With r2SCAN+rVV10, we obtain for LaGaSi in I41md a net magnetization of 0.0 μB/atom.